We ran DFT-PBEsol on rock-salt PbTe (Fm-3m) (+1.5% uniaxial strain along [110]) and found that its total energy per atom referenced to zero strain is 1.119 meV/atom and its uniaxial stress σ (positive in tension) is 0.719 GPa.
We ran CAM-B3LYP on cubic VRhGe (F-43m) and found that its V/N is 15.8 Å3/atom.
We ran DFT-HSE06 on rhombohedral ordered AlAs0.4Sb0.6 (R-3m) (-3% biaxial strain in the (11-20) plane) and found that its computed band gap Eg is 0.00 eV.
When monoclinic Mg2SnS3O (Cm) (+5.4% shear strain between [001] and [010]) is calculated with DFT-PBEsol (remark: without LO-TO splitting), the highest-frequency Γ mode without LO–TO splitting is 555 cm⁻¹.
We ran BEEF-vdW on monoclinic CaLaPd2As2 (C2/m) and found that its V/N is 22.6 Å3/atom.
When spinel magnesium orthogermanate (+1.2% uniaxial strain along [001]) is calculated with DFT-r2SCAN, the minimum optical phonon frequency ω_min at the Γ point (imaginary modes negative) is 192.7 cm⁻¹, the average κL at 300 K is 32.88 W/mK, the phonon thermal conductivity κph in the plane normal to c at 300 K is 33.15 W/mK, the c-axis κ_lat at 300 K is 32.35 W/mK and the direction-averaged lattice contribution to the thermal conductivity at 300 K with every element isotopically pure is 34.26 W/mK.
We ran PET-OMat-S (machine-learned potential) on tetragonal Ta8Al2SiGe (P422) and found that its V/N is 16.9 Å3/atom.
In the lab, AgNO3 (Pbca) shows a formation enthalpy of -124.4 kJ/mol (298 K). We ran DFT-PBEsol on AgNO3 (R3c) and found that its ΔHf is -0.32 eV atom⁻¹.
We ran DFT-PBEsol on FrTl2NbSe2S2 (Fmm2) and found that its directionally averaged hole effective mass (harmonic mean) is 0.485 m_0, its GH is 7.39 GPa, its Young's modulus (Voigt–Reuss–Hill average) is 19.87 GPa, its max. Γ phonon freq. (computed cell) is 435.4 cm⁻¹, its energy of mixing ΔE_mix (reference states: FrTl2NbS4 and FrTl2NbSe4, both in space group I-42m) is -15.35 meV/atom and its νH is 0.345.
When SrCaZn2Cl8 (I-4) is calculated with DFT-r2SCAN, the V/N is 24.4 Å3/atom.
When tetragonal CaIrN (P42/mmc) is calculated with PET-OMAD-S (machine-learned potential) (remark: doubtful: it relaxed to a cell whose proportions differ from the given one's by over 8%), the ΔHf is -0.65 eV atom⁻¹.
We ran HSE06+D3(BJ) on rhombohedral SbN9 (R-3) (at 2 GPa) and found that its V/N is 13.2 Å3/atom.
We ran optB88-vdW+U+SOC on tetragonal Ca3Zn2Ga (P4/mmm) and found that its computed band gap Eg is 0.00 eV.
We ran rSCAN on Sr2AuSb (Fm-3m) and found that its computed minimum direct band gap is 0.988 eV.
We ran PET-OMat-S (machine-learned potential) on TiTaRu2 (Cmcm) and found that its minimum optical phonon frequency ω_min at the Γ point (imaginary modes negative) is 108.5 cm⁻¹.
We ran DFT-PBEsol on monoclinic VAu5 (P2/m) (+1.5% biaxial strain in the (001) plane) and found that its density of states N(E) averaged over approximately EF ± 0.4 eV is 0.700 states/eV per atom, its max. Γ phonon freq. (computed cell) is 191.9 cm⁻¹, its maximum local spin moment is 2.330 μB, its total energy per atom referenced to zero strain is 2.561 meV/atom and its ⟨σ∥⟩ (tension positive) is 1.482 GPa.